Computed values

GGA-PBEsol gives orthorhombic Ba2ScNbO6 (Pmm2, No. 25) (remark: doubtful) a harmonic mean of the directional hole effective masses of 1.583 m_0.